{"formula": "SnGe2SeTe2", "sg": "P3m1", "xc": "PET-OMat-S (machine-learned potential)", "remark": "doubtful: it includes the strain energy of another functional's geometry", "enthalpy of formation [eV/atom]": -0.20}
{"formula": "Au2O4PbSn", "sg": "P-3m1, #164", "xc": "PW91", "remark": "doubtful: it includes the strain energy of another functional's geometry", "enthalpy of formation [eV/atom]": -0.67}